Simulation summary

Compound  Case  Functional  Remark  Core-level Cu 2p3/2 binding-energy shift (relative to Cu bonded to 2 O and 2 C in gaseous Cu(hfac)(vtms), after adding the adsorbate-free surface's work function) [eV]
bare Rh(111)  Cu atom (in C5H7CuO2; bonded to 2 O, and to 3 Rh of the surface) of the adsorbed product of the step Cu(acac)2 → Cu(acac)* + acac*, coverage 1.01 per nm²  PBEsol ΔSCF on r²SCAN+rVV10 geometries  not checked against measurements; the product may have lower forms; less sure for a transition metal in a compound  -2.82